Within HSE06 ΔSCF, an added P atom (bonded to 1 O at 1.66 Å, 1 Si at 2.29 Å and 1 Ge at 2.34 Å; 0.5 Å into the Si0.5Ge0.5 from the Si0.5Ge0.5/SiO2 interface at the channel's upper face) at a Si dangling bond (backed by one Ge, one O and one Si) with P in place of the Si (charge 0; 0.5 Å into the Si0.5Ge0.5 from the Si0.5Ge0.5/SiO2 interface at the channel's upper face) in a stack of HfO2/SiO2 on Si0.5Ge0.5(001) pseudomorphically strained to Si (remark: atoms' shifts narrowly missed their lab check; one small model of the interface; the alloy is an ordered stand-in) is found to have a P 2p3/2 BE referenced to the Si0.5Ge0.5 VBM (calibrated to a single experimental peak) of 130.00 eV.